Computed values

Compound, Symmetry, System, Theory, Result
HfZrS₄, P3̄m1, +1.5% equibiaxial strain in (0001), PBE+D3(BJ), "energy relative to the unstrained cell 4.700 meV/atom; mean in-plane stress, positive in tension 2.353 GPa"
GeSi₂O₆, C222, +3.6% biaxial (100) strain at constant perpendicular cell length, DFT (PBEsol), "energy relative to the unstrained cell 28.47 meV/atom; mean in-plane stress, positive in tension 8.590 GPa"
GaAlO₃, Cm, -3% biaxial (010) strain at constant perpendicular cell length, DFT (PBE), "energy relative to the unstrained cell 26.83 meV/atom; mean in-plane stress, positive in tension -14.27 GPa"
Zn₂SnGeO₆, C2/m, under uniaxial strain of +1% in the [001] direction, PET-MAD-S 1.6 (machine-learned potential), "energy relative to the unstrained cell 0.806 meV/atom; uniaxial stress, positive in tension 2.320 GPa"
B2 cesium iodide, -, -2.4% equibiaxial strain in (110), DFT (PBE), "energy relative to the unstrained cell 3.863 meV/atom; mean in-plane stress, positive in tension -0.531 GPa"
SnSi₄C₅, P3m1, +1.5% equibiaxial strain in (112̄0), MACE-MPA-0+D3(BJ) (machine-learned potential), "energy relative to the unstrained cell 7.016 meV/atom; mean in-plane stress, positive in tension 6.460 GPa"
Pb₂ZrTiO₆ (PZT 50/50), Pmm2, -1.6% equibiaxial strain in (001), DFT (PBEsol), "energy relative to the unstrained cell 3.721 meV/atom; mean in-plane stress, positive in tension -2.518 GPa"
LaY₃Pt₄Bi₄, Cm, +1.2% equibiaxial strain in (001), DFT (PBEsol), "energy relative to the unstrained cell 3.468 meV/atom; mean in-plane stress, positive in tension 1.855 GPa"
Zr₃GeO₈, I4̄2m, -0.8% equibiaxial strain in (001), DFT (PBE), "energy relative to the unstrained cell 2.387 meV/atom; mean in-plane stress, positive in tension -3.960 GPa"
SnGe3S4, Pm, -1% uniaxial strain along [100], DFT (PBEsol), "energy relative to the unstrained cell 0.371 meV/atom; uniaxial stress, positive in tension -0.548 GPa"
In₃GaSe₄, P3m1, "under uniaxial strain of +1.5% in the [11̄00] direction, other dimensions fixed", PBE+D3(BJ), "energy relative to the unstrained cell 1.223 meV/atom; uniaxial stress, positive in tension 0.975 GPa"
Sr₃Ge₂As₄, P2₁/c, +2% biaxial (001) strain at constant perpendicular cell length, DFT (PBEsol), "energy relative to the unstrained cell 6.305 meV/atom; mean in-plane stress, positive in tension 1.861 GPa"